Simulation summary

r²SCAN gives a neutral platinum vacancy defect (next to 6 Au and 6 Pt) in Pt<sub>3</sub>Au<sub>2</sub> in #164 (35 atoms per supercell) a mean outward NN displacement Δr around the defect of -0.046 angstrom and a maximum host-atom displacement of 0.085 angstrom. r²SCAN gives Ti<sub>2</sub>Zr<sub>2</sub>MoC<sub>5</sub> in #160 a density of states N(E) averaged over approximately E<sub>F</sub> ± 0.4 eV of 0.242 states/eV per atom. SevenNet-l3i5 (machine-learned potential) gives a neutral aluminum vacancy defect in BaAl<sub>2</sub>Se<sub>2</sub>Te<sub>2</sub> in #66 (28-atom cell, μ<sub>i</sub> = μ<sub>i</sub>(pure element)) a formation enthalpy of 2.88 eV. vdW-DF2 gives a neutral strontium antisite on the barium site (14-fold site) in Ba<sub>2</sub>Sr<sub>2</sub>Cu in #123 (30 atoms per supercell) a density of states N(E) averaged over approximately E<sub>F</sub> ± 0.4 eV of 1.101 states/eV per atom. r²SCAN gives Pt<sub>5</sub>Al in #12 a density of states N(E) averaged over approximately E<sub>F</sub> ± 0.2 eV of 0.769 states/eV per atom. HSE gives tin on the lead site (site 2 of 6) in Pb<sub>6</sub>SSe<sub>3</sub>Te<sub>2</sub> in #25 (1 out of 12) a calculated widest gap in the density of states around E<sub>F</sub> of 0.691 eV and a calculated HOMO-LUMO gap of 0.691 eV. GGA-PBEsol predicts that a (010)-oriented film of SrSn<sub>2</sub>Se<sub>3</sub> (~11 Å thick, indexed on the ordered crystal's axes, outermost Se replaced by S) has a nearest-neighbor distance averaged over all atoms of 2.788 angstrom, a thickness between the outermost atoms of 8.976 angstrom and a nearest-neighbour distance from a substitution site to the rest of the slab of 2.720 angstrom. r²SCAN gives Cu<sub>3</sub>NiTe<sub>4</sub> in #215 a calculated energy band gap of 0.00 eV. WC gives the (111) surface of Ba2Sr6Au in Fm-3m (21.1 Å film) (remark: doubtful: it includes the strain energy of another functional's geometry) a surface energy per unit area of 0.31 J/m^2. r²SCAN gives the (001) Ag<sub>4</sub>TeO<sub>5</sub> surface in #87 (5.9 Å thick layer) a surface energy per unit area of 0.76 J/m^2. DFT-LDA gives Ir substituting for Pd in PdTe2 in P-3m1 (1 in 9) a density of states N(E) averaged over approximately E<sub>F</sub> ± 0.4 eV of 0.449 states/eV per atom. GGA-PBEsol predicts that Ti<sub>2</sub>Ir<sub>2</sub>CoCuAl<sub>2</sub> in #115 has a density of states N(E) averaged over approximately E<sub>F</sub> ± 0.4 eV of 0.573 states/eV per atom, a spin polarisation in the vicinity of the Fermi level of 18.74 % and a largest local spin magnetic moment μ<sub>spin</sub> of 1.030 μB. r²SCAN+rVV10 predicts that the (100) Fe<sub>6</sub>Ga<sub>2</sub>Al surface in #12 (5.9 Å thick layer) (remark: doubtful: it includes the strain energy of another functional's geometry) has a surface energy per unit area of 2.23 J/m^2. GAM gives the (100) Fe<sub>3</sub>S surface in #82 (8.9 Å thick layer) (remark: doubtful: it includes the strain energy of another functional's geometry) a surface energy per unit area of 0.88 J/m^2. r²SCAN predicts that lutetium on the silver site in chalcopyrite AgInS<sub>2</sub> (25% Lu doping) (remark: doubtful) has a M<sub>tot</sub> per cell of 0.294 μB and a largest local spin magnetic moment μ<sub>spin</sub> of 0.090 μB. DFT-LDA predicts that a neutral rhodium antisite on the titanium site in Ti<sub>6</sub>Rh<sub>7</sub>Al<sub>16</sub> in #225 (29-atom cell, μ<sub>i</sub> = μ<sub>i</sub>(pure element)) (remark: doubtful: it includes the strain energy of another functional's geometry) has a formation enthalpy of -0.14 eV. r²SCAN gives a (100) film of BaIn3Bi (about 7 Å thick, with Ga for the outermost In) a vacuum work function of 3.20 eV. r²SCAN+rVV10 predicts that In<sub>2</sub>PAs in #29 has an E<sub>f</sub> of -0.24 eV atom⁻¹. SevenNet-l3i5 (machine-learned potential) gives the (10-10) Mg<sub>3</sub>IrCu<sub>2</sub> surface in #164 (7.6 Å thick layer) a surface energy per unit area of 1.19 J/m^2. HSE12 predicts that the neutral boron interstitial in Ru<sub>2</sub>CuAl<sub>3</sub> in #129 (24 atoms per supercell) has a density of states N(E) averaged over approximately E<sub>F</sub> ± 0.4 eV of 0.238 states/eV per atom. GGA-PBEsol gives LaPt2ZnSi in P4/nmm an E<sub>f</sub> of -0.98 eV atom⁻¹. HSE predicts that the (11-20) CsAuF<sub>6</sub> surface in #166 (8.1 Å thick layer) has a nearest-neighbor distance averaged over all atoms of 2.051 angstrom, a separation of the film's two opposite outermost atomic planes of 6.801 angstrom and a minimum interatomic distance of 1.886 angstrom. MACE-MPA-0 (machine-learned potential) gives the (100) Cu<sub>2</sub>Ru<sub>3</sub>O<sub>8</sub> surface in #12 (9.4 Å thick layer) a surface energy per unit area of 0.32 J/m^2. HSE12 predicts that the (100) AgGa<sub>2</sub>AsSe<sub>2</sub> surface in #119 (10.0 Å thick layer) has a calculated smallest valence-to-conduction band gap at the same k-point of 0.318 eV.